First-principles data

1. In3Li2Si2Sb (space group No. 44): Meep, on r2SCAN with the gap of HSE06 WGP extinction ratio at λ = 365 nm 52.3 dB, transmittance of the wire-grid polarizer at 365 nm 57 %
2. Ir3Rh2AgSb4Te2Se6 (space group No. 2): Meep, on r2SCAN+rVV10 WGP extinction ratio at λ = 365 nm 41.7 dB, transmittance of the wire-grid polarizer at 365 nm 62 %
3. WTiC2 (space group No. 166): Meep, on r2SCAN WGP extinction ratio at λ = 365 nm 43.1 dB, transmittance of the wire-grid polarizer at 365 nm 62 %
4. AlIn2Li2Ge2As (space group No. 44): Meep, on r2SCAN with the gap of HSE06 WGP extinction ratio at λ = 365 nm 66.3 dB, transmittance of the wire-grid polarizer at 365 nm 57 %
5. PrNi2B2C (space group I4/mmm): Meep, on r2SCAN WGP extinction ratio at λ = 365 nm 21.2 dB, transmittance of the wire-grid polarizer at 365 nm 64 %
6. ε-titanium monoxide: Meep, on r2SCAN+U WGP extinction ratio at λ = 365 nm 25.6 dB, transmittance of the wire-grid polarizer at 365 nm 66 %
7. TiZr2O3 (space group No. 189): Meep, on r2SCAN+U with the gap of HSE06 WGP extinction ratio at λ = 365 nm 25.1 dB, transmittance of the wire-grid polarizer at 365 nm 65 %
8. W8Pr4Si8C3 (space group No. 123): Meep, on r2SCAN WGP extinction ratio at λ = 365 nm 37.8 dB, transmittance of the wire-grid polarizer at 365 nm 63 %